DFT results

With LAK on r2SCAN geometries, we obtain for an O atom (bonded to 2 In and 1 Ga; 2.54 Å from the defect) at an O vacancy with one H 2.4 Å away (charge -1; as H on metal; the missing O was bonded to 3 Ga; the metals nearest to the vacant site are Ga at 1.4 Å, Zn at 2.0 Å, Ga at 2.3 Å, Zn at 3.0 Å and Ga at 3.2 Å) in amorphous In-Ga-Zn oxide (In:Ga:Zn = 1:2:1) (remark: such values missed their lab check; a learned potential made the glass; metals trap two of the electrons, and in HSE06 such forms are almost never as stable as charge +1) an oxygen-17 quadrupolar coupling C_Q of 5.05 MHz.

Calculations on an O atom (bonded to 2 Ga and 1 Zn; 3.57 Å from the defect) at interstitial H (charge -1; as a hydroxyl; nearest metals In at 2.4 Å, Ga at 2.5 Å, Ga at 2.7 Å, In at 2.8 Å and In at 2.8 Å) in a-InGaZnO (In:Ga:Zn = 1:4:1) with HSE06 on r2SCAN geometries (remark: such values missed their lab check; a learned potential made the glass; metals trap two of the electrons, and in HSE06 such forms are almost never as stable as charge +1; includes a lasting rearrangement of the glass) yield an oxygen-17 quadrupolar coupling C_Q of 4.82 MHz.

With DFT-r2SCAN, we obtain for an O atom (bonded to 1 In, 1 Ga and 1 Zn; 3.24 Å from the defect) at an O vacancy (charge 0; the missing O was bonded to 1 In, 1 Ga and 2 Zn; nearest metals In at 1.7 Å, Zn at 1.9 Å, Zn at 2.2 Å, Ga at 2.6 Å and In at 3.6 Å) in a-InGaZnO (In:Ga:Zn = 3:2:1) (remark: such values missed their lab check; a learned potential made the glass; includes a lasting rearrangement of the glass) an oxygen-17 quadrupolar coupling C_Q of 4.59 MHz and an EFG asymmetry parameter η of 0.69.

With HSE06 on r2SCAN geometries, we obtain for an O atom (bonded to 1 Ga and 3 Zn; to 1 Ga and 2 Zn without the defect; 3.43 Å from the defect) at an O vacancy (charge 0; the missing O was bonded to 4 Zn; nearest metals Zn at 1.7 Å, Zn at 1.8 Å, Zn at 2.0 Å, Zn at 3.1 Å and Zn at 3.3 Å) in amorphous Ga-Zn-O with Ga:Zn = 1:2 (remark: such values missed their lab check; a learned potential made the glass; the sign means little, as η is near 1) an oxygen-17 quadrupolar coupling C_Q of -4.47 MHz.

Calculations on an O atom (bonded to 1 In and 2 Ga; 3.79 Å from the defect) at interstitial H (charge -1; as a hydroxyl; nearest metals Ga at 2.5 Å, In at 2.7 Å, In at 2.8 Å, In at 3.0 Å and Ga at 3.0 Å) in a-InGaZnO (In:Ga:Zn = 2:3:1) with LAK on r2SCAN geometries (remark: such values missed their lab check; a learned potential made the glass; it may ionize in a larger cell; metals trap two of the electrons, and in HSE06 such forms are almost never as stable as charge +1) yield an oxygen-17 quadrupolar coupling C_Q of 3.42 MHz.

With DFT-r2SCAN, we obtain for an O atom (bonded to 2 Ga and 1 Zn; 3.94 Å from the defect) at an O vacancy (charge 0; the missing O was bonded to 3 Ga and 1 Zn; nearest metals Ga at 1.4 Å, Ga at 1.8 Å, Zn at 2.6 Å, Ga at 2.8 Å and Ga at 3.5 Å) in amorphous Ga-Zn-O with Ga:Zn = 5:1 (remark: such values missed their lab check; a learned potential made the glass; includes a lasting rearrangement of the glass) an oxygen-17 quadrupolar coupling C_Q of -5.12 MHz and an EFG asymmetry parameter η of 0.54.

With DFT-r2SCAN, we obtain for an O atom (bonded to 2 In and 1 Ga; to 3 In and 1 Ga without the defect; 3.69 Å from the defect) at interstitial H (charge -1; as a hydroxyl; nearest metals Ga at 2.4 Å, Ga at 2.6 Å, Ga at 2.6 Å, In at 2.7 Å and In at 3.4 Å) in amorphous In-Ga-O with In:Ga = 1:1 (remark: such values missed their lab check; a learned potential made the glass; metals trap two of the electrons, and in HSE06 such forms are almost never as stable as charge +1) an oxygen-17 quadrupolar coupling C_Q of 5.58 MHz and an EFG asymmetry parameter η of 0.70.

With DFT-r2SCAN, we obtain for an O atom (bonded to 4 In at 2.11 to 2.31 Å) in amorphous In-Ga oxide (In:Ga = 3:1) (defect-free, quenched sample 5) (remark: such values missed their lab check; a learned potential made the glass) an oxygen-17 quadrupolar coupling C_Q of -2.26 MHz and an EFG asymmetry parameter η of 0.80.